DFT results

TiCr2 (Fd-3m, no. 227) | PET-OMat-S (machine-learned potential) (remark: without LO-TO splitting) | highest phonon wavenumber at q = 0 (without LO–TO splitting) 413 cm⁻¹
SrPbCdO2Br2 (Cm) | SevenNet-l3i5 (machine-learned potential) | formation energy -1.6 eV atom⁻¹